Simulation summary

When trigonal Al2 In1 P3(11-20) [P3m1] (8.0 Å thick layer) is calculated with LDA, the electron affinity χ is 4.40 eV.

When rhombohedral Al5 As2 P3(11-20) [R3m] (5.9 Å thick layer) is calculated with HSE03, the electron affinity χ is 5.00 eV.

We ran GGA-PBE on a (110) thin film of LiI (lithium iodide) (thickness ≈ 11 Å, Cl substituted for the outermost I) and found that its electron affinity χ is 1.81 eV.

When trigonal Cs1 I2 Tl1(10-10) [P-3m1] (13.5 Å thick layer) is calculated with HSE06@PBE, the electron affinity χ is 2.46 eV.

We ran GGA-PBE on a freestanding sheet of monoclinic S3 Se1 Sn4 [Pm] (2-layer) (remark: doubtful) and found that its electron affinity χ is 3.35 eV.

When β-germanium nitride(0001) [P63/m] (4.6 Å thick layer) is calculated with GGA-PBEsol, the electron affinity χ is 5.67 eV.

We ran HSE06 on trigonal Se1 Sn3 Te2(10-10) [P-3m1] (7.6 Å thick layer) and found that its electron affinity χ is 4.30 eV.

We ran PBE+D3(BJ) on a sheet of BiSbS3 [R3m] (1 layer) (remark: doubtful) and found that its electron affinity χ is 5.15 eV.

We ran GGA-PBEsol on the (110) surface of diamond cubic Si [Fd-3m] (3.9 Å film, hydrogen-capped) and found that its electron affinity χ is 3.07 eV.

We ran PBE+D3(BJ) on a freestanding sheet of rhombohedral In2 S1 Se1 [R3m] (1 ML) (remark: doubtful) and found that its electron affinity χ is 4.56 eV.

We ran GGA-PBEsol on trigonal Cd1 Hg1 S1 Te1(11-20) [P3m1] (4.4 Å thick layer) and found that its electron affinity χ is 3.75 eV.

When orthorhombic Al1 In1 N2(010) [Pna21] (6.6 Å thick layer) is calculated with GGA-PBEsol, the electron affinity χ is 4.30 eV.

Measurements on ZrO2 (phase not stated) find an electron affinity of 2.07 eV. We ran GGA-PBEsol on a (100)-oriented surface of tetragonal ZrO2 (zirconia) [P42/nmc] (9.0 Å thick layer) and found that its electron affinity χ is 2.13 eV.

When a freestanding sheet of monoclinic S1 Se1 Sn1 [P2/m] (5-layer) is calculated with PBE+D3(BJ), the electron affinity χ is 5.32 eV.

We ran r²SCAN on orthorhombic C2 Ge1 Si3(100) [Imm2] (6.4 Å thick layer) and found that its electron affinity χ is 4.81 eV.

We ran PBEsol+D3(BJ) on a freestanding sheet of tetragonal barium tetrafluorostannate (1 ML) and found that its electron affinity χ is 1.08 eV.